Computed values

Q: What does r2SCAN give for dissolved Be in NbAl3 in I4/mmm (rich limits set by the pure elements or spontaneous vacancies, ignoring other compounds) (remark: this method missed its lab check)?
A: The Q (V_Al mechanism, equilibrium, Nb-rich, from the most stable site) is 3.15 eV and the equilibrium Ea for Al-vacancy-assisted diffusion from the ground-state site, Al-rich is 3.79 eV.

Q: What does optB86b-vdW on r2SCAN geometries give for dissolved Mn in PtAl2 in Fm-3m (rich limits set by the pure elements or spontaneous vacancies, ignoring other compounds) (remark: the same calculation in r2SCAN missed its lab check)?
A: The Q (V_Al mechanism, equilibrium, Pt-rich, from the most stable site) is 1.91 eV and the equilibrium Ea for Al-vacancy-assisted diffusion from the ground-state site, Al-rich is 4.12 eV.